Compound, Space group, Case, Functional, Result
Ta2Ru5As, Pbam, "(100) surface, 5.4 Å film", PBEsol, surface energy 2.86 J/m2
Ag-Ga-Al compound Ag2GaAl6, C2/m, "(100) surface, t_film = 16.9 Å", HSE06, density of states within about 0.2 eV of the Fermi level 0.380 states/eV per atom